Simulation summary

Q: What does PBEsol on HSE06 geometries give for the complex formed by a substitutional Hf impurity at the Al site and a vacant Al site in θ-aluminum oxide in C2/m, no. 12 (charge +1, spin 3/2, on the Al site with 4 O at a mean 1.77 Å and the Al site with 4 O at a mean 1.77 Å, about Cs symmetry, nucleus: O with 3 Al at 1.76 to 1.89 Å, 2.46 Å from the atom with the most spin, mean of 2 alike) (remark: the ground state is unsure)?
A: The isotropic ¹⁷O hyperfine constant A_iso is -7.21 MHz, the anisotropic ¹⁷O hyperfine coupling constant b (A∥ = a + 2b) is -8.30 MHz, the eQV_zz/h at the ¹⁷O nucleus is 0.80 MHz and the net spin within the atom's Voronoi cell is 0.152 electrons.

Task: estimate the PBEsol on HSE06 geometries result for a substitutional La impurity at the Hf site in o-hafnia in Pca21, no. 29 (charge +1, spin 1, about C1 symmetry, nucleus: O with 1 O at 2.08 Å, 2 Hf at 2.10 to 2.11 Å and 1 La at 2.31 Å, 5.23 Å from the atom with the most spin) (remark: a lower, rearranged state exists; the defect's images may have set the spin's place; the electron may be partly the host's own).
Answer: isotropic ¹⁷O hyperfine constant A_iso -17.9 MHz, anisotropic ¹⁷O hyperfine coupling constant b (A∥ = a + 2b) -34.8 MHz, eQV_zz/h at the ¹⁷O nucleus -6.62 MHz and net spin within the atom's Voronoi cell 0.436 electrons